cubic MgAg₇ (Fm3̄m, #225), spin-orbit: if heavy | r²SCAN | phonon-limited resistivity at 300 K along the best direction in r2SCAN, with any correction for spin-orbit coupling: 2.78 μΩ cm | ratio of the highest to the lowest resistivity by direction in r2SCAN, with any correction for spin-orbit coupling: 1.00 | phonon-limited resistivity at 77 K by Ziman's formula in r2SCAN, with any correction for spin-orbit coupling: 0.53 μΩ cm | rise of the phonon-limited resistivity with temperature at 300 K in r2SCAN, with any correction for spin-orbit coupling: 0.350 % per K | Drude lifetime of the electrons at 300 K in r2SCAN, with any correction for spin-orbit coupling: 24.0 fs | plasma energy in r2SCAN, with any correction for spin-orbit coupling: 8.57 eV
orthorhombic nickel diphosphide (Pnnm, #58), spin-orbit: if heavy | r²SCAN | phonon-limited resistivity at 300 K along the best direction in r2SCAN, with any correction for spin-orbit coupling: 15.42 μΩ cm | ratio of the highest to the lowest resistivity by direction in r2SCAN, with any correction for spin-orbit coupling: 1.36 | phonon-limited resistivity at 77 K by Ziman's formula in r2SCAN, with any correction for spin-orbit coupling: 1.42 μΩ cm | rise of the phonon-limited resistivity with temperature at 300 K in r2SCAN, with any correction for spin-orbit coupling: 0.429 % per K | Drude lifetime of the electrons at 300 K in r2SCAN, with any correction for spin-orbit coupling: 41.3 fs | plasma energy in r2SCAN, with any correction for spin-orbit coupling: 2.58 eV
BaSrAg4 (P6/mmm), spin-orbit: if heavy | r²SCAN | phonon-limited resistivity at 300 K along the best direction in r2SCAN, with any correction for spin-orbit coupling: 12.75 μΩ cm | ratio of the highest to the lowest resistivity by direction in r2SCAN, with any correction for spin-orbit coupling: 2.32 | phonon-limited resistivity at 77 K by Ziman's formula in r2SCAN, with any correction for spin-orbit coupling: 3.62 μΩ cm | rise of the phonon-limited resistivity with temperature at 300 K in r2SCAN, with any correction for spin-orbit coupling: 0.339 % per K | Drude lifetime of the electrons at 300 K in r2SCAN, with any correction for spin-orbit coupling: 16.3 fs | plasma energy in r2SCAN, with any correction for spin-orbit coupling: 4.36 eV
tetragonal Sc₄TiN₄ (I4/m, #87), spin-orbit: if heavy | r²SCAN | phonon-limited resistivity at 300 K along the best direction in r2SCAN, with any correction for spin-orbit coupling: 26.16 μΩ cm | ratio of the highest to the lowest resistivity by direction in r2SCAN, with any correction for spin-orbit coupling: 1.76 | phonon-limited resistivity at 77 K by Ziman's formula: 1.21 μΩ cm | rise of the phonon-limited resistivity with temperature at 300 K in r2SCAN, with any correction for spin-orbit coupling: 0.494 % per K | Drude lifetime of the electrons at 300 K in r2SCAN, with any correction for spin-orbit coupling: 16.4 fs | plasma energy in r2SCAN, with any correction for spin-orbit coupling: 3.12 eV
orthorhombic ScGa₂ (Imma, #74), spin-orbit: if heavy | r²SCAN | phonon-limited resistivity at 300 K along the best direction in r2SCAN, with any correction for spin-orbit coupling: 21.11 μΩ cm | ratio of the highest to the lowest resistivity by direction in r2SCAN, with any correction for spin-orbit coupling: 1.45 | phonon-limited resistivity at 77 K by Ziman's formula: 3.88 μΩ cm | rise of the phonon-limited resistivity with temperature at 300 K in r2SCAN, with any correction for spin-orbit coupling: 0.365 % per K | Drude lifetime of the electrons at 300 K in r2SCAN, with any correction for spin-orbit coupling: 9.8 fs | plasma energy in r2SCAN, with any correction for spin-orbit coupling: 4.36 eV
stage-1 LiC₆, spin-orbit: if heavy | r²SCAN | phonon-limited resistivity at 300 K along the best direction in r2SCAN, with any correction for spin-orbit coupling: 2.31 μΩ cm | ratio of the highest to the lowest resistivity by direction in r2SCAN, with any correction for spin-orbit coupling: 7.68 | phonon-limited resistivity at 77 K by Ziman's formula in r2SCAN, with any correction for spin-orbit coupling: 0.20 μΩ cm | rise of the phonon-limited resistivity with temperature at 300 K: 0.673 % per K | Drude lifetime of the electrons at 300 K in r2SCAN, with any correction for spin-orbit coupling: 43.2 fs | plasma energy in r2SCAN, with any correction for spin-orbit coupling: 5.90 eV
hexagonal TiMoC₂ (P6₃/mmc, #194), spin-orbit: if heavy | r²SCAN | phonon-limited resistivity at 300 K along the best direction in r2SCAN, with any correction for spin-orbit coupling: 42.78 μΩ cm | ratio of the highest to the lowest resistivity by direction in r2SCAN, with any correction for spin-orbit coupling: 1.59 | phonon-limited resistivity at 77 K by Ziman's formula in r2SCAN, with any correction for spin-orbit coupling: 2.52 μΩ cm | rise of the phonon-limited resistivity with temperature at 300 K in r2SCAN, with any correction for spin-orbit coupling: 0.519 % per K | Drude lifetime of the electrons at 300 K in r2SCAN, with any correction for spin-orbit coupling: 23.3 fs | plasma energy in r2SCAN, with any correction for spin-orbit coupling: 2.07 eV
monoclinic NaCa₂C₆S₂ (P2₁/m, #11) | r²SCAN | phonon-limited resistivity at 300 K along the best direction in r2SCAN, with any correction for spin-orbit coupling: 5.76 μΩ cm
orthorhombic Ru₂InP (Pmmn, #59), spin-orbit: if heavy | r²SCAN | phonon-limited resistivity at 300 K along the best direction in r2SCAN, with any correction for spin-orbit coupling: 14.24 μΩ cm | ratio of the highest to the lowest resistivity by direction in r2SCAN, with any correction for spin-orbit coupling: 3.62 | phonon-limited resistivity at 77 K by Ziman's formula in r2SCAN, with any correction for spin-orbit coupling: 3.46 μΩ cm | rise of the phonon-limited resistivity with temperature at 300 K in r2SCAN, with any correction for spin-orbit coupling: 0.367 % per K | Drude lifetime of the electrons at 300 K in r2SCAN, with any correction for spin-orbit coupling: 15.9 fs | plasma energy in r2SCAN, with any correction for spin-orbit coupling: 3.69 eV
cubic Sc₄P₃S (Pm3̄m, #221), spin-orbit: if heavy | r²SCAN | phonon-limited resistivity at 300 K along the best direction in r2SCAN, with any correction for spin-orbit coupling: 15.18 μΩ cm | ratio of the highest to the lowest resistivity by direction in r2SCAN, with any correction for spin-orbit coupling: 1.00 | phonon-limited resistivity at 77 K by Ziman's formula in r2SCAN, with any correction for spin-orbit coupling: 1.15 μΩ cm | rise of the phonon-limited resistivity with temperature at 300 K in r2SCAN, with any correction for spin-orbit coupling: 0.412 % per K | Drude lifetime of the electrons at 300 K in r2SCAN, with any correction for spin-orbit coupling: 20.9 fs | plasma energy in r2SCAN, with any correction for spin-orbit coupling: 3.92 eV
cubic PdBe₅ (F4̄3m, #216), spin-orbit: if heavy | r²SCAN | phonon-limited resistivity at 300 K along the best direction in r2SCAN, with any correction for spin-orbit coupling: 23.68 μΩ cm | ratio of the highest to the lowest resistivity by direction in r2SCAN, with any correction for spin-orbit coupling: 1.00 | phonon-limited resistivity at 77 K by Ziman's formula in r2SCAN, with any correction for spin-orbit coupling: 1.62 μΩ cm | rise of the phonon-limited resistivity with temperature at 300 K: 0.484 % per K | Drude lifetime of the electrons at 300 K in r2SCAN, with any correction for spin-orbit coupling: 19.5 fs | plasma energy in r2SCAN, with any correction for spin-orbit coupling: 3.26 eV
tetragonal Ni₂Cu₅Al (P4/mmm, #123), spin-orbit: if heavy | r²SCAN | phonon-limited resistivity at 300 K along the best direction in r2SCAN, with any correction for spin-orbit coupling: 2.86 μΩ cm | ratio of the highest to the lowest resistivity by direction in r2SCAN, with any correction for spin-orbit coupling: 1.20 | phonon-limited resistivity at 77 K by Ziman's formula in r2SCAN, with any correction for spin-orbit coupling: 0.45 μΩ cm | rise of the phonon-limited resistivity with temperature at 300 K in r2SCAN, with any correction for spin-orbit coupling: 0.370 % per K | Drude lifetime of the electrons at 300 K in r2SCAN, with any correction for spin-orbit coupling: 32.6 fs | plasma energy in r2SCAN, with any correction for spin-orbit coupling: 6.83 eV
Pd3S8 (R-3) | r²SCAN | phonon-limited resistivity at 300 K along the best direction in r2SCAN, with any correction for spin-orbit coupling: 41.78 μΩ cm
tetragonal NiRuAl₂ (P4/mmm, #123), spin-orbit: if heavy | r²SCAN | phonon-limited resistivity at 300 K along the best direction in r2SCAN, with any correction for spin-orbit coupling: 3.84 μΩ cm | ratio of the highest to the lowest resistivity by direction in r2SCAN, with any correction for spin-orbit coupling: 1.18 | phonon-limited resistivity at 77 K by Ziman's formula in r2SCAN, with any correction for spin-orbit coupling: 0.36 μΩ cm | rise of the phonon-limited resistivity with temperature at 300 K in r2SCAN, with any correction for spin-orbit coupling: 0.405 % per K | Drude lifetime of the electrons at 300 K: 51.9 fs | plasma energy in r2SCAN: 4.82 eV
V4C3 (R-3m), spin-orbit: if heavy | r²SCAN | phonon-limited resistivity at 300 K along the best direction in r2SCAN, with any correction for spin-orbit coupling: 28.08 μΩ cm | ratio of the highest to the lowest resistivity by direction in r2SCAN, with any correction for spin-orbit coupling: 1.89 | phonon-limited resistivity at 77 K by Ziman's formula in r2SCAN, with any correction for spin-orbit coupling: 1.82 μΩ cm | rise of the phonon-limited resistivity with temperature at 300 K: 0.464 % per K | Drude lifetime of the electrons at 300 K in r2SCAN, with any correction for spin-orbit coupling: 14.1 fs | plasma energy in r2SCAN, with any correction for spin-orbit coupling: 3.22 eV
rhombohedral Li₂BC (R3m, #160), spin-orbit: if heavy | r²SCAN | phonon-limited resistivity at 300 K along the best direction in r2SCAN, with any correction for spin-orbit coupling: 5.14 μΩ cm | ratio of the highest to the lowest resistivity by direction in r2SCAN, with any correction for spin-orbit coupling: 5.21 | phonon-limited resistivity at 77 K by Ziman's formula in r2SCAN, with any correction for spin-orbit coupling: 0.22 μΩ cm | rise of the phonon-limited resistivity with temperature at 300 K in r2SCAN, with any correction for spin-orbit coupling: 0.527 % per K | Drude lifetime of the electrons at 300 K in r2SCAN, with any correction for spin-orbit coupling: 25.2 fs | plasma energy in r2SCAN, with any correction for spin-orbit coupling: 5.25 eV
C11b Zr₂Pd, spin-orbit: if heavy | r²SCAN | phonon-limited resistivity at 300 K along the best direction in r2SCAN, with any correction for spin-orbit coupling: 19.67 μΩ cm | ratio of the highest to the lowest resistivity by direction in r2SCAN, with any correction for spin-orbit coupling: 1.18 | phonon-limited resistivity at 77 K by Ziman's formula: 3.91 μΩ cm | rise of the phonon-limited resistivity with temperature at 300 K in r2SCAN, with any correction for spin-orbit coupling: 0.351 % per K | Drude lifetime of the electrons at 300 K in r2SCAN, with any correction for spin-orbit coupling: 11.3 fs | plasma energy in r2SCAN, with any correction for spin-orbit coupling: 4.58 eV
orthorhombic ScAlB₄ (Cmmm, #65), spin-orbit: if heavy | r²SCAN | phonon-limited resistivity at 300 K along the best direction in r2SCAN, with any correction for spin-orbit coupling: 7.10 μΩ cm | ratio of the highest to the lowest resistivity by direction in r2SCAN, with any correction for spin-orbit coupling: 2.92 | phonon-limited resistivity at 77 K by Ziman's formula in r2SCAN, with any correction for spin-orbit coupling: 0.54 μΩ cm | rise of the phonon-limited resistivity with temperature at 300 K: 0.533 % per K | Drude lifetime of the electrons at 300 K in r2SCAN, with any correction for spin-orbit coupling: 20.8 fs | plasma energy in r2SCAN, with any correction for spin-orbit coupling: 4.35 eV
Sc3Zr2N5 (I4/mmm), spin-orbit: if heavy | r²SCAN | phonon-limited resistivity at 300 K along the best direction in r2SCAN, with any correction for spin-orbit coupling: 11.40 μΩ cm | ratio of the highest to the lowest resistivity by direction in r2SCAN, with any correction for spin-orbit coupling: 1.21 | phonon-limited resistivity at 77 K by Ziman's formula: 0.58 μΩ cm | rise of the phonon-limited resistivity with temperature at 300 K in r2SCAN, with any correction for spin-orbit coupling: 0.493 % per K | Drude lifetime of the electrons at 300 K in r2SCAN, with any correction for spin-orbit coupling: 12.4 fs | plasma energy in r2SCAN, with any correction for spin-orbit coupling: 5.71 eV
Zr2N (P42/mnm), spin-orbit: if heavy | r²SCAN | phonon-limited resistivity at 300 K along the best direction in r2SCAN, with any correction for spin-orbit coupling: 15.54 μΩ cm | ratio of the highest to the lowest resistivity by direction in r2SCAN, with any correction for spin-orbit coupling: 2.82 | phonon-limited resistivity at 77 K by Ziman's formula: 2.68 μΩ cm | rise of the phonon-limited resistivity with temperature at 300 K in r2SCAN, with any correction for spin-orbit coupling: 0.420 % per K | Drude lifetime of the electrons at 300 K in r2SCAN, with any correction for spin-orbit coupling: 11.3 fs | plasma energy in r2SCAN, with any correction for spin-orbit coupling: 3.98 eV
Ba3PdSi5 (P-62m), spin-orbit: if heavy | r²SCAN | phonon-limited resistivity at 300 K along the best direction in r2SCAN, with any correction for spin-orbit coupling: 127.37 μΩ cm | ratio of the highest to the lowest resistivity by direction in r2SCAN, with any correction for spin-orbit coupling: 1.64 | phonon-limited resistivity at 77 K by Ziman's formula in r2SCAN, with any correction for spin-orbit coupling: 22.98 μΩ cm | rise of the phonon-limited resistivity with temperature at 300 K in r2SCAN, with any correction for spin-orbit coupling: 0.365 % per K | Drude lifetime of the electrons at 300 K in r2SCAN, with any correction for spin-orbit coupling: 8.1 fs | plasma energy in r2SCAN, with any correction for spin-orbit coupling: 2.03 eV
cubic YZrPd₆ (Fm3̄m, #225), spin-orbit: if heavy | r²SCAN | phonon-limited resistivity at 300 K along the best direction in r2SCAN, with any correction for spin-orbit coupling: 5.12 μΩ cm | ratio of the highest to the lowest resistivity by direction in r2SCAN, with any correction for spin-orbit coupling: 1.00 | phonon-limited resistivity at 77 K by Ziman's formula in r2SCAN, with any correction for spin-orbit coupling: 0.80 μΩ cm | rise of the phonon-limited resistivity with temperature at 300 K in r2SCAN, with any correction for spin-orbit coupling: 0.360 % per K | Drude lifetime of the electrons at 300 K: 56.9 fs | plasma energy in r2SCAN: 4.10 eV
rhombohedral NaSr₂C₆S₂ (R3m, #160), spin-orbit: if heavy | r²SCAN | phonon-limited resistivity at 300 K along the best direction in r2SCAN, with any correction for spin-orbit coupling: 7.84 μΩ cm | ratio of the highest to the lowest resistivity by direction in r2SCAN, with any correction for spin-orbit coupling: 892.42 | phonon-limited resistivity at 77 K by Ziman's formula: 1.01 μΩ cm | rise of the phonon-limited resistivity with temperature at 300 K in r2SCAN, with any correction for spin-orbit coupling: 0.667 % per K | Drude lifetime of the electrons at 300 K in r2SCAN, with any correction for spin-orbit coupling: 37.1 fs | plasma energy in r2SCAN, with any correction for spin-orbit coupling: 3.35 eV
ScTiN2 (Fd-3m), spin-orbit: if heavy | r²SCAN | phonon-limited resistivity at 300 K along the best direction in r2SCAN, with any correction for spin-orbit coupling: 18.44 μΩ cm | ratio of the highest to the lowest resistivity by direction in r2SCAN, with any correction for spin-orbit coupling: 1.00 | phonon-limited resistivity at 77 K by Ziman's formula in r2SCAN, with any correction for spin-orbit coupling: 0.89 μΩ cm | rise of the phonon-limited resistivity with temperature at 300 K: 0.490 % per K | Drude lifetime of the electrons at 300 K in r2SCAN, with any correction for spin-orbit coupling: 10.7 fs | plasma energy in r2SCAN, with any correction for spin-orbit coupling: 4.99 eV